Within DFT (LDA), the MoBa2O4(001) surface [I4/mmm] (6.7 Å slab) is found to have an electron work function of 1.4 eV.
A neutral nitrogen vacancy (V_N) (site 1 of 2) in Hf8C3N3S2 [P-3m1] (48-site supercell, all Δμ = 0 relative to the elemental phases) was studied in SevenNet-0 (machine-learned potential), where its formation energy equals 3.0 eV.
Within optB88-vdW, GaNbTiC [P-6m2] is found to have a DOS near E_F (about ±0.4 eV) of 0.336 states/eV per atom.
Within DFT-PBEsol, ErV8B6 [Pm] (far pair) is found to have a shortest Er–Er distance of 5.037 Å.